Simulation summary

Ca$_2$FeNiO$_6$ [P4/mmm]
functional: DFT-PBEsol
calculated band gap: 0.00 eV

MnFeCo$_2$Ni$_4$ [Pmm2], (001) biaxial strain, ε = +1.5%
functional: DFT-PBEsol
density of states within about 0.2 eV of the Fermi level: 1.039 states/eV per atom
spin polarisation near the Fermi level: -10.20 %
largest spin moment on one atom: 2.806 μB
energy relative to the unstrained cell: 3.610 meV/atom
mean in-plane stress, positive in tension: 3.389 GPa

ilmenite-type lithium metaniobate [R$\bar{3}$], under biaxial strain of +2.4% in the (10$\bar{1}$0) plane, other dimensions fixed
functional: DFT-PBEsol
remark: doubtful
mean electron effective mass: 2.13 m_e

SnGe [F$\bar{4}$3m]
functional: DFT-PBEsol
shear modulus (Hill average): 29.74 GPa
Young's modulus (Hill average): 75.03 GPa
energy relative to the Pmma structure: -31.81 meV/atom
Poisson's ratio (Hill average): 0.262
Vickers hardness (empirical estimate): 4.490 GPa
longitudinal speed of sound in a polycrystal: 4.086 km/s